First-principles data

* tetragonal Ac1 O1 Sb1 Se2 (space group #129), free-standing 2D crystal, 1 layer: rVV10 heat of formation -1.68 eV per atom
* rhombohedral Cd6 Hg1 S3 Te4 (space group #160), neutral vacancy on the sulfur sublattice (V(S)) (site 3 of 3), 42-atom cell, from the pure elements: HSE06 (remark: doubtful: it includes the strain energy of another functional's geometry) defect formation enthalpy ΔHf 2.87 eV
* rhombohedral Co1 Ir1 Zr2 (space group #166), neutral vacancy on the iridium sublattice (V(Ir)), 32-atom cell: r²SCAN+rVV10 density of electronic states g(E) within roughly 0.4 eV on either side of the Fermi level 0.544 states/eV per atom, M_tot per cell 0.000 μB, maximum local spin moment 1.714 μB
* monoclinic Bi2 Ir1 (space group #12), (001) slab, 17.5 Å film: HSE06 (remark: doubtful: it includes the strain energy of another functional's geometry) surface energy σ 0.52 J/m²
* Ru4Bi7Pb (space group Cm): PBEsol heat of formation 0.14 eV per atom
* LaNiBi (space group F-43m), (110) surface, 11.7 Å film: PBEsol ionization potential (IP) 3.44 eV
* tetragonal Au14 Cu1 Mg1 (space group #123): r2SCAN length of lattice vector a 5.755 angstrom, lattice parameter c 8.274 angstrom
* trigonal Co1 Fe1 Ni2 (space group #164), (10-10) slab, 4.3 Å film: HSE06 (remark: doubtful: it includes the strain energy of another functional's geometry) surface energy σ 1.66 J/m²
* Pt2 Rh1 Zn1, slab model of the (100) surface, about 8 Å thick ({110} on the underlying tetragonal axes), with Ir for the outermost Pt: LDA density of electronic states g(E) within roughly 0.2 eV on either side of the Fermi level 1.212 states/eV per atom
* hexagonal Hf1 Mg1 Ni1 (space group #189): AM05 density of electronic states g(E) within roughly 0.4 eV on either side of the Fermi level 0.811 states/eV per atom
* Cs2MoF6 (space group P-3m1), K substituting for Cs, 1 in 6: r2SCAN length of lattice vector a 6.249 angstrom, lattice parameter c 4.972 angstrom, average of the 12 shortest interatomic distances from the doping site 3.098 angstrom, ΔV_atom/V_atom -1.644 %
* hexagonal Nb5Ge3, neutral interstitial germanium (Ge(i)), 32-atom cell, Ge-rich: PBEsol defect formation enthalpy ΔHf -1.03 eV
* cubic Bi1 In1 Sn1 (space group #216), thallium substitutional on indium (Tl(In)), 1 in 8: PET-OMat-S (machine-learned potential) substitutional energy -0.07 eV
* monoclinic Ba1 Ga1 Li1 P2 (space group #12): PBEsol mean atomic volume 21.4 Å3/atom
* SnC2Si5 (space group P-42m): HSE06 calculated band gap Eg 0.00 eV
* orthorhombic Ir1 Y1 Zn1 (space group #63), neutral vacancy on the iridium sublattice (V(Ir)), 36-atom cell: r2SCAN density of electronic states g(E) within roughly 0.4 eV on either side of the Fermi level 0.474 states/eV per atom
* monoclinic Ag1 Au2 Ca2 In3 Y1 (space group #8), cadmium substitutional on calcium (Cd(Ca)), 1 in 6: AM05 density of electronic states g(E) within roughly 0.4 eV on either side of the Fermi level 0.479 states/eV per atom
* monoclinic ordered SnS0.75Se0.25Te (space group #8): r²SCAN+SOC density of electronic states g(E) within roughly 0.4 eV on either side of the Fermi level 0.268 states/eV per atom
* tetragonal C1 Sb2 Ti4 (space group #139): MS-PBEl calculated band gap Eg 0.00 eV
* NiAs-type TiSe (space group P63/mmc), Te substituting for Se, 1 in 18: GFN1-xTB (tight binding) density of electronic states g(E) within roughly 0.4 eV on either side of the Fermi level 3.817 states/eV per atom
* hexagonal Al5 Co2 (space group #194): HSE06 (remark: doubtful: it includes the strain energy of another functional's geometry) heat of formation -0.35 eV per atom; vs observed: formation enthalpy -294 kJ/mol (ε)
* tetragonal Al1 Mg2 Na1 Se4 (space group #121), (100) slab, 15.7 Å film: r2SCAN surface energy σ 0.67 J/m²
* hexagonal Ag1 Y2 (space group #189): LDA calculated band gap Eg 0.00 eV
* cubic Co1 Ni5 S8 (space group #216), selenium substitutional on sulfur (Se(S)) (next to 4 Ni), 12.5% Se: r²SCAN+rVV10 density of electronic states g(E) within roughly 0.4 eV on either side of the Fermi level 0.541 states/eV per atom
* orthorhombic Ca1 Pt1 Zn3 (space group #63), (110) slab, 5.1 Å film: PET-OMAD-S (machine-learned potential) surface energy σ 0.91 J/m²
* monoclinic indium orthoniobate (InNbO4) (space group #12), (001) slab, 13.3 Å film: PBEsol calculated band gap Eg 2.74 eV
* wurtzite-stannite MgCu2SiSe4: r²SCAN0 calculated largest Eg near the Fermi energy 3.159 eV, calculated gap between the highest occupied and lowest unoccupied levels 3.159 eV
* rhombohedral Ni2 Pt1 S3 Te3 (space group #146): SOGGA11 (remark: doubtful: it includes the strain energy of another functional's geometry) heat of formation -0.21 eV per atom
* MgZn5Se4Te2 (space group P31m): HSE06 heat of formation -0.86 eV per atom
* monoclinic Al1 In2 O6 Sc1 (space group #12), manganese substitutional on scandium (Mn(Sc)), 1 in 4: HSE06 length of lattice vector a 9.310 angstrom, b-axis lattice constant 5.412 angstrom, lattice parameter c 5.135 angstrom, average of the 6 shortest interatomic distances from the doping site 2.044 angstrom, ΔV_atom/V_atom -1.093 %
* tetragonal Cs3 O4 Pt1 (space group #139), (100) slab, 6.7 Å film: MACE-MPA-0 (machine-learned potential) surface energy σ 0.33 J/m²
* Mg2Rh3Si (space group Cmmm), neutral Mg vacancy (next to 6 Mg and 8 Rh), 36-atom cell, from the pure elements: HSE06 (remark: doubtful: it includes the strain energy of another functional's geometry) defect formation enthalpy ΔHf 3.64 eV